Task: estimate the r²SCAN result for a Ga atom (bonded to 5 O; 3.94 Å from the defect) at interstitial H (charge +1; as a hydroxyl; nearest metals Zn at 2.3 Å, Zn at 2.4 Å, Zn at 2.5 Å, In at 2.5 Å and In at 2.7 Å) in InGaZnO4 in the amorphous phase (remark: not checked against measurements; a learned potential made the glass; without the cell's charged background, about 0.2 eV higher per unit of positive charge; with the core hole its sign may differ).
Answer: initial-state ΔBE(Ga 1s) vs. the Ga mean in the defect-free film -0.20 eV and initial-state contribution to the Ga 1s binding energy shift, referenced to the same atom with no defect present 0.02 eV